According to HSE06@PBE, a two-dimensional (2D) nanosheet of BiSbTe3 has an E_vac − E_CBM of 4.06 eV.
At the GGA-PBEsol level, a two-dimensional (2D) nanosheet of SnPtSe4 shows an E_vac − E_CBM of 4.64 eV.
According to LAK, a two-dimensional (2D) nanosheet of ordered In0.5Ga0.5Se (remark: doubtful) has an E_vac − E_CBM of 4.40 eV.
According to GGA-PBE, a two-dimensional (2D) nanosheet of GeSSe (remark: doubtful) has an E_vac − E_CBM of 5.54 eV.